Calculated properties

second intermediate in the aqueous cleavage of the Si-Si bond of Si(OH)3-SiF3 (a cluster model of silicon) by water, 3 further explicit waters, in pure water, associative path; at this point: with the bond broken and a new group on the center / ωB97M-V/SMD//B3LYP-D4 / intrinsic atomic orbital charge on the central Si: 1.95 e / intrinsic atomic orbital charge on the leaving Si: 1.05 e